r²SCAN+rVV10 predicts that Li2Tl3InI6 (C2/m) has a Tl 6s electron count per atom (filled states) of 2.0, a Tl 6s-band center vs. VBM (occupied states) of -4.93 eV, a Tl 6p electron count per atom (filled states) of 1.0, an In 5s electron count per atom (filled states) of 1.9, an In 5s-band center vs. VBM (occupied states) of -3.01 eV and an In 5p electron count per atom (filled states) of 1.0.
r²SCAN+rVV10 predicts that Y3AlSe2 (Immm) has a Fermi-level DOS projected onto Y 4d orbitals (per eV per Y atom) of 0.28, a Fermi-level DOS projected onto Al 3p orbitals (per eV per Al atom) of 0.24 and a Fermi-level DOS projected onto Se 4p orbitals (per eV per Se atom) of 0.037.